DFT results

N on O's site in amorphous InGaZnO4 of low density (5.24 g/cm³) (at an O site originally bonded to Zn at 2.02 Å, Zn at 2.04 Å, In at 2.22 Å, In at 2.23 Å) was studied in DD-PBE0 (remark: a learned potential made the glass; not checked against measurements, and a related check on crystals missed; one site in one model), where its reaction energy for filling the oxygen vacancy with ½N2 (charge state 0 → -1, Fermi level at the CBM, negative if favorable) equals -0.85 eV and its reaction energy for filling the oxygen vacancy with ½N2 (charge state +2 → -1, Fermi level at the CBM, negative if favorable) equals -2.11 eV.

Within r2SCAN+rVV10, a Si atom (in Cl2Si; bonded to 2 Cl, and to 2 Si of the surface) of reacted SiCl2 (inserted into a surface Si-Si bond) on Si(100)-(2×1) with the dangling bond of every dimer atom saturated by one H (surface coverage 0.85 nm⁻²) (remark: other products may be lower) is found to have a minimum bond distance r_min(Si–Cl) of 2.06 Å, a maximum bond distance r_max(Si–Cl) of 2.09 Å, a shortest bond length Si-Si (to the surface) of 2.25 Å, a longest bond length Si-Si (to the surface) of 2.36 Å and a height z (z = 0 at the top heavy atom of the adsorbate-free surface) of 1.0 Å.